DFT results

According to DFT (r2SCAN), SrCuMgGaSe$_4$ [I$\bar{4}$] has a modulus of rigidity (G) of 18 GPa and a Young's modulus E of 47 GPa.

At the DFT (r2SCAN) level, LiCoAl$_2$ [Fm$\bar{3}$m] shows a modulus of rigidity (G) of 76 GPa and a Young's modulus E of 187 GPa.

At the DFT (r2SCAN) level, Y$_3$Ag$_2$In [P$\bar{3}$m1] shows a modulus of rigidity (G) of 26 GPa and a Young's modulus E of 68 GPa.

At the DFT (r2SCAN) level, NaLaTiO4 [P4/nmm] shows a modulus of rigidity (G) of 55 GPa and a Young's modulus E of 144 GPa.

At the DFT (r2SCAN) level, YRhSn [P-62m] shows a modulus of rigidity (G) of 45 GPa and a Young's modulus E of 119 GPa.

At the r2SCAN+rVV10 level, NaCdAs$_7$O$_{18}$ [R3m] shows a modulus of rigidity (G) of 62 GPa and a Young's modulus E of 156 GPa.

According to DFT (r2SCAN), SmRh$_2$Si$_2$ [I4/mmm] has a modulus of rigidity (G) of 96 GPa and a Young's modulus E of 239 GPa.

At the r2SCAN+rVV10 level, LiP3 [Pmn21] shows a modulus of rigidity (G) of 13 GPa and a Young's modulus E of 35 GPa.

At the DFT-PBEsol level, Ca$_4$Cu$_3$Ga [Amm2] shows a modulus of rigidity (G) of 19 GPa and a Young's modulus E of 49 GPa.

According to r2SCAN+U, CuMgO2 [#67] has a modulus of rigidity (G) of 93 GPa and a Young's modulus E of 235 GPa.

According to DFT-PBEsol, LaHf2N3 [P-3m1] has a modulus of rigidity (G) of 151 GPa and a Young's modulus E of 366 GPa.

According to DFT (r2SCAN), Si$_5$O(AsO$_4$)$_6$ [R$\bar{3}$] has a modulus of rigidity (G) of 54 GPa and a Young's modulus E of 132 GPa.

At the r2SCAN+D4 level, Pt$_2$Te$_3$ [R$\bar{3}$m] shows a modulus of rigidity (G) of 35 GPa and a Young's modulus E of 89 GPa.

At the DFT (r2SCAN) level, Ir2Si3S3 [R-3] shows a modulus of rigidity (G) of 94 GPa and a Young's modulus E of 232 GPa.

At the DFT (r2SCAN) level, Ru$_3$GaGe$_2$ [Cmmm] shows a modulus of rigidity (G) of 72 GPa and a Young's modulus E of 196 GPa.

According to DFT (r2SCAN), MgZn3Te4 [P-43m] has a modulus of rigidity (G) of 21 GPa and a Young's modulus E of 54 GPa.

At the DFT (r2SCAN) level, Cs3LiSi4 [Pnma] shows a modulus of rigidity (G) of 5 GPa and a Young's modulus E of 15 GPa.

According to DFT (r2SCAN), Mg$_2$FeCo$_5$As$_2$ [P4/mbm] has a modulus of rigidity (G) of 58 GPa and a Young's modulus E of 152 GPa.

According to DFT (r2SCAN), KNiP [P4/nmm] has a modulus of rigidity (G) of 9 GPa and a Young's modulus E of 22 GPa.

At the r2SCAN+U+rVV10 level, Cu3(BO3)2 [P-1] shows a modulus of rigidity (G) of 39 GPa and a Young's modulus E of 104 GPa.

According to DFT (r2SCAN), TlAgMgHgS$_4$ [I$\bar{4}$] has a modulus of rigidity (G) of 15 GPa and a Young's modulus E of 41 GPa.

At the DFT (r2SCAN) level, Cs$_3$Ge$_{13}$Si$_4$ [Fd$\bar{3}$m] shows a modulus of rigidity (G) of 27 GPa and a Young's modulus E of 67 GPa.

At the r2SCAN+rVV10 level, Li$_3$TlGa$_2$O$_6$ [Pc] shows a modulus of rigidity (G) of 32 GPa and a Young's modulus E of 85 GPa.

At the DFT (r2SCAN) level, TaZnGaAl [Pmmm] shows a modulus of rigidity (G) of 75 GPa and a Young's modulus E of 192 GPa.